Simulation summary

With HSE06+rVV10 on r2SCAN+rVV10 geometries, we obtain for Ga adatom on free-standing 1H-MoSe2 monolayer with a Mo monovacancy (adsorbed state, 80-atom supercell of the sheet) a highest filled level relative to the vacuum (on the atom's side) of -5.71 eV and a lowest empty level relative to the vacuum (on the atom's side) of -4.65 eV.

With HSE06+rVV10 on r2SCAN+rVV10 geometries, we obtain for one Cs atom on free-standing monolayer 1H-MoS2 with Re in place of one Mo (where it lands, in a periodic sheet of 81 atoms) (remark: the spin state depends on the k-mesh) a highest filled level relative to the vacuum (on the atom's side) of -3.36 eV and a lowest empty level relative to the vacuum (on the atom's side) of -2.92 eV.